Simulation summary

* Ge(111) with one H on each top Ge atom, etch step (*Ge)3Ge(CH3) + HCl(g) → (*Ge)2GeCl(CH3) + *GeH (HCl breaking the Ge-Ge back bond), A = 1.25 nm² per surface cell: HSE06-D3(BJ)//r²SCAN+rVV10 (remark: r2SCAN+rVV10 missed its lab check on barriers; a lower path may exist) barrier height measured from the adsorbed state 1.89 eV, energy of the TS referenced to the separated reactants 1.69 eV, reverse barrier 1.19 eV, overall barrier (largest rise from any state to a later one) 1.89 eV
* β-Si3N4(0001) with 6.0 NH2 and 6.0 NH per nm², reaction N-Zr(NH2)2(NMe2)* + NH3 → N-Zr(NH2)3* + HNMe2 (co-reactant's ligand exchange; following N-H* + Zr(NMe2)4 → N-Zr(NMe2)3* + HNMe2 and then N-Zr(NMe2)3* + NH3 → N-Zr(NH2)(NMe2)2* + HNMe2 and then N-Zr(NH2)(NMe2)2* + NH3 → N-Zr(NH2)2(NMe2)* + HNMe2; the grafted Zr is bonded to one N, one NH and one NH2 of the surface), 1.50 nm² cell: r²SCAN+rVV10 (remark: this method missed its lab check on barriers) intrinsic activation energy (adsorbed state to transition state) 0.82 eV, E(TS) − E(separated reactants) 0.10 eV, reverse barrier from the adsorbed products 0.41 eV, effective activation barrier E<sub>eff</sub> (maximum height of any state above any preceding state, desorption included) 0.95 eV
* otherwise clean Si(001)-2×1 with its in-plane lattice constant strained by +3.0%, reaction PH2* → PH* + H* (decomposition of an adsorbed fragment; the group's H moves to a surface Si atom that is two bonds from its site, and its P atom bonds to a surface Si atom that is two bonds from its site) at the two atoms of one dimer (Si-PH2 and Si-H), lateral cell area of 2.51 nm²: rev-vdW-DF2//r²SCAN+rVV10 (remark: r2SCAN+rVV10 missed its lab check on barriers; a bare dimer is flat rather than buckled in some state; a spin crossing wasn't calculated; its electronic state is in doubt; on this stretched face a flat dimer may be lower) activation energy (largest minimum-to-saddle rise) 1.10 eV
* α-cristobalite SiO2(101) with 4.9 single silanols per nm², reaction O-Cu(hfac)* + H2O → O-Cu(OH)* + Hhfac (co-reactant's ligand exchange; following O-H* + Cu(hfac)2 → O-Cu(hfac)* + Hhfac; the grafted Cu is bonded to one O of the surface), 1.63 nm² cell: r²SCAN+rVV10 (remark: this method missed its lab check on barriers; a higher saddle may lie on the way) ΔE‡ (from the adsorbed state) 1.44 eV, apparent barrier referenced to separated reactants 0.38 eV, reverse barrier from the adsorbed products 0.05 eV, ΔE‡_overall, largest rise from any state to a subsequent one, desorption step included 2.00 eV